First-principles data

C2Cl16Si6 (#2), under 1.5 GPa pressure; revPBE0; calculated band gap 6.68 eV
Nb5Cu3 (P4/mmm); PET-OMAD-S (machine-learned potential); volume 15.3 Å³/atom